Simulation summary

According to DFT-r2SCAN, Pd diffusion along the Σ7 (21-30)[0001] symmetric tilt grain boundary in hcp Ru (remark: this method missed its lab check) has a Pd–V pair migration energy along [0001] (Ru sites) of 1.97 eV, a Pd–V pair migration energy along [4-510] (Ru sites) of 2.71 eV and a Pd interstitial(cy) migration barrier along [0001] of 2.01 eV.